nitrogen on the oxygen site near the interface of a-SiO2 on a-InGaZnO4, d = 1.3 Å from interface 1 into a-InGaZnO4, first shell 1 Ga / 2 In by r²SCAN (remark: one site in one model; the glass itself may hold the carrier; the same calculation in HSE06 missed its lab check) => Fermi level above the amorphous InGaZnO4 VBM at which charge states 0 and -1 have equal formation energy 1.31 eV